β-Si3N4(0001) with 6.0 NH2 and 6.0 NH per nm², reaction N-H* + Zr(MeCp)2Me(OMe) → N-Zr(MeCp)2(OMe)* + CH4 (first ligand exchange), 1.50 nm² cell
functional: r2SCAN+rVV10
newly formed Zr–N bond distance in the final state: 2.13 angstrom